Computed values

- red copper oxide (Cu2O) [Pn-3m], S_O defect: r²SCAN Bader charge of the S atom (defect charge 0) -0.73 e